Calculations on O⁻ formation from gaseous WO2Cl by electron-induced ion-pair dissociation, leaving WOCl⁺ with CCSD(T)//ωB97X-D3(BJ) (remark: not checked against measurements; some of this molecule's thresholds have a large triples correction) yield an Eth (thermochemical, 0 K) of 14.25 eV.
With PBEsol on r²SCAN+rVV10 geometries, we obtain for a shorted capacitor of wurtzite Al0.67Sc0.33N (0001) on Pt(111) and under Ti-ended TiN(111) (8 cation planes thick, ordered alloy with zigzag chains of the rarer cation, fcc Pt and rock-salt TiN strained to fit the film, abrupt single-domain model, at the top electrode) (remark: the same calculation in r2SCAN+rVV10 missed its lab check; the top electrode is strained by up to 5.6%; includes any change in the interface's bonding) a change in electron Schottky barrier height on polarization reversal (P away from minus toward the electrode) of -0.90 eV.
Calculations on shear displacement of 1/3[2-1-10] across the (0001) slip plane in As1 Ga1 in P63mc (shuffle-set slip) with r2SCAN (remark: not checked against measurements) yield a γus (normal and lateral relaxation) of 1256 mJ/m² and a u_max/u_slip on the γ-line, relaxed both normal to the plane and sideways of 0.5.
With r2SCAN, we obtain for the (50-51)[1-210] symmetric tilt GB in hcp Ru a closest Ru-Ru approach of 2.43 Å.
With harmonic transition-state theory on RPBE//rev-vdW-DF2, we obtain for RhCl(ads) → Rh(ads) + Cl(ads) on O-covered Rh(211) (7.5 O atoms/nm²) (cell cross-section 1.07 nm^2) (remark: the barrier may be far too high, as the path may not begin at the reactant's lowest pose; the surface itself rearranges; the layer rearranges into a higher form than its reference, and a lower one may exist) a log10 of the reverse rate coefficient in s⁻¹ per surface site at 300 °C, for unit coverages of the reacting species of 9.0.
With B2GP-PLYP-D3(BJ)//ωB97X-D3(BJ), we obtain for the gas-phase dissociation Mo(O)MeCl → MoOCl + CH3 (remark: not checked against measurements) a 0 K bond dissociation energy of 2.80 eV.
With r²SCAN on HSE06 geometries, we obtain for a divacancy (V2) (VC–VC) in C in Fd-3m (charge +1, spin 1/2, about Cs symmetry, nucleus: C with 4 C at 1.54 to 1.56 Å, 2.43 Å from the atom with the most spin, mean of 2 alike, the higher in isotropic coupling's size of 2 such) (remark: may be spin-contaminated; in a test radical the isotropic part was over 25% off the all-electron value) an A_iso(¹³C) of 23.1 MHz and a ¹³C anisotropic hyperfine parameter b (A∥ = a + 2b) of 3.00 MHz.
With harmonic transition-state theory on r²SCAN+rVV10//rev-vdW-DF2, we obtain for the cyclo[CH2CH2CH2CHCH](a) → cyclo[CH2CH2CHCHCH](a) + H(a) step on a TaSi2(10-12) slab with Si termination (remark: the same calculation in rev-vdW-DF2 missed its lab check on barriers) a log10(kf/s⁻¹) at 200 °C of 7.0, a log10(kf/s⁻¹) at 300 °C of 8.1, a log10(kf/s⁻¹) at 400 °C of 8.8, a log10 of the reverse rate coefficient in s⁻¹ per surface site at 300 °C, for unit coverages of the reacting species of 6.7 and a log₁₀ of the surface reaction probability per collision from the gas phase at 300 °C of -0.1.
With RPBE//rev-vdW-DF2, we obtain for CHOH on the silicon-terminated IrSi(011) surface, Miller index referred to axes b < a < c (remark: the same calculation in rev-vdW-DF2 missed its lab check) a ΔE_form with CH4, H2O and H2 gases as the energy reference of 2.00 eV.
With RPBE + Boltzmann transport, we obtain for Rh2 Si1 in Pnma (remark: the same calculation in r2SCAN missed its lab check; the mean free path is too short for Boltzmann transport to be reliable) a phonon-limited electrical resistivity along a at 673 K of 133 micro-ohm cm, an electrical resistivity due to phonon scattering at 673 K, current along b of 150 micro-ohm cm, a ρph along the c axis at 673 K of 92.1 micro-ohm cm and a phonon-limited electrical resistivity at 673 K, averaged over directions of 120 micro-ohm cm.
With r²SCAN-D4//ωB97X-D3(BJ), we obtain for the gas-phase ion-pair formation e⁻ + CFCl2I → CCl2I⁺ + F⁻ + e⁻ (remark: not checked against measurements) an Eth (thermochemical, 0 K) of 8.78 eV.
Calculations on a random O atom in a-InGaZnO4 model prepared by cooling at 270 K/ps (no defects) with LAK with a full core hole on r²SCAN geometries (remark: such values missed their lab check; a learned potential made the glass) yield a highest O K-edge XAS centroid among 32 sites (528–548 eV window, 1 eV broadening, aligned to the experimental peak of ZnO) of 538.80 eV, a 1σ of the O K-edge XANES centroid (N = 32 sites) of 0.22 eV, a mean O K-edge absorption centroid energy of the 5 O atoms bonded to 2 In and 1 Ga (window 528–548 eV, broadening 1 eV, energy scale calibrated to the measured peak of ZnO) of 538.34 eV, a mean O K-edge absorption centroid energy of the 3 O atoms bonded to 1 In and 2 Ga (window 528–548 eV, broadening 1 eV, energy scale calibrated to the measured peak of ZnO) of 538.42 eV, a mean O K-edge centroid energy for O bonded to 1 In, 1 Ga and 1 Zn (5 sites, 528–548 eV window, 1 eV broadening, calibrated against the experimental ZnO peak) of 538.48 eV and a mean O K-edge centroid energy for O bonded to 1 In, 1 Ga and 2 Zn (3 sites, 528–548 eV window, 1 eV broadening, calibrated against the experimental ZnO peak) of 538.61 eV.